Calculated properties

At the r²SCAN-D4//ωB97X-D3(BJ) level, dissociative electron attachment to gas-phase GeFBr yielding Br⁻ and GeF (remark: not checked against measurements) shows a thermochemical threshold at 0 K of 0.38 eV.

At the ωB97M-V//ωB97X-D3(BJ) level, the splitting of gaseous MgO⁻ into a neutral magnesium atom and a singly charged oxygen anion (remark: not checked against measurements) shows a 0 K dissociation energy of 2.30 eV.

At the PBEsol on HSE06 geometries level, Si on Al's site in α-Al2O3 (R-3c) (charge 0, spin 1/2, about C3 symmetry, nucleus: Si with 3 O at 1.73 Å, part of the defect and with the most spin) (remark: this charge is never the stable one; the isotropic part lacks core polarization) shows a ²⁹Si Fermi contact term of -2404 MHz and an A_dip(²⁹Si) (A∥ = A_iso + 2A_dip) of -36.0 MHz.

According to rev-vdW-DF2//r²SCAN+rVV10, the reaction SiMe3Cl → SiC3H9* + Cl* (SiMe3Cl = chlorotrimethylsilane) on clean (110) facet of W (1.13 nm² cell) (remark: not checked against measurements) has a ΔEr for forming the adsorbed products from the non-interacting reactants, with the surface annealed of -2.15 eV.